First-principles data

We ran r2SCAN+rVV10 on a freestanding Hf0.5Zr0.5O2 membrane with (111) faces and 5 cation layers, derived from the centrosymmetric Pbcn polymorph (indices based on a 4.9 × 5.7 × 5.2 Å unit cell, layered Hf/Zr ordering, 2 adsorbed H2O per face, 48 Å² surface cell) (remark: this method missed its lab check; it may have no barrier to the lower form; only metastable) and found that its surface energy σ (mean of both faces, relative to the crystal and free H2O at 0 K) is 0.35 J/m^2.